We ran G0W0@ωB97X-D3(BJ)//ωB97X-D3(BJ) on gaseous AlMe2(CH2Ph) (name: (benzyl)dimethylaluminium) (remark: not checked against measurements) and found that its binding energy of occupied level 8 (counted from the highest, with levels of like energy grouped) is 13.8 eV, its binding energy of occupied level 9 (counted from the highest, with levels of like energy grouped) is 14.1 eV, its binding energy of occupied level 10 (counted from the highest, with levels of like energy grouped) is 14.4 eV, its binding energy of occupied level 11 (counted from the highest, with levels of like energy grouped) is 15.4 eV, its binding energy of occupied level 12 (counted from the highest, with levels of like energy grouped) is 16.9 eV and its binding energy of occupied level 13 (counted from the highest, with levels of like energy grouped) is 18.9 eV.
We ran G0W0@ωB97X-D3(BJ)//ωB97X-D3(BJ) on gaseous Al(allyl)3 (name: tris(allyl)aluminium) (remark: not checked against measurements) and found that its binding energy of occupied level 8 (counted from the highest, with levels of like energy grouped) is 14.0 eV, its binding energy of occupied level 9 (counted from the highest, with levels of like energy grouped) is 14.4 eV, its binding energy of occupied level 10 (counted from the highest, with levels of like energy grouped) is 14.9 eV, its binding energy of occupied level 11 (counted from the highest, with levels of like energy grouped) is 15.7 eV, its binding energy of occupied level 12 (counted from the highest, with levels of like energy grouped) is 16.5 eV and its binding energy of occupied level 13 (counted from the highest, with levels of like energy grouped) is 18.3 eV.
When gaseous Sn(SiCl3)Cl3 (name: trichloro(trichlorosilyl)tin) is calculated with G0W0@ωB97X-D3(BJ)//ωB97X-D3(BJ) (remark: not checked against measurements), the binding energy of occupied level 8 (counted from the highest, with levels of like energy grouped) is 13.8 eV, the binding energy of occupied level 9 (counted from the highest, with levels of like energy grouped) is 14.7 eV, the binding energy of occupied level 10 (counted from the highest, with levels of like energy grouped) is 15.4 eV, the binding energy of occupied level 11 (counted from the highest, with levels of like energy grouped) is 17.0 eV, the binding energy of occupied level 12 (counted from the highest, with levels of like energy grouped) is 18.7 eV and the binding energy of occupied level 13 (counted from the highest, with levels of like energy grouped) is 25.0 eV.
We ran G0W0@ωB97X-D3(BJ)//ωB97X-D3(BJ) on gaseous SnH3(NHMe) (name: trihydrido(methylamido)tin) (remark: not checked against measurements) and found that its binding energy of occupied level 8 (counted from the highest, with levels of like energy grouped) is 17.3 eV, its binding energy of occupied level 9 (counted from the highest, with levels of like energy grouped) is 21.6 eV and its binding energy of occupied level 10 (counted from the highest, with levels of like energy grouped) is 26.8 eV.
We ran G0W0@ωB97X-D3(BJ)//ωB97X-D3(BJ) on gaseous GaMe(NH3) (name: ammine(methyl)gallium) (remark: not checked against measurements) and found that its binding energy of occupied level 8 (counted from the highest, with levels of like energy grouped) is 28.6 eV.
When gaseous SnBrI3 (name: bromotriiodotin) is calculated with G0W0@ωB97X-D3(BJ)//ωB97X-D3(BJ) (remark: not checked against measurements), the binding energy of occupied level 8 (counted from the highest, with levels of like energy grouped) is 22.1 eV and the binding energy of occupied level 9 (counted from the highest, with levels of like energy grouped) is 24.3 eV.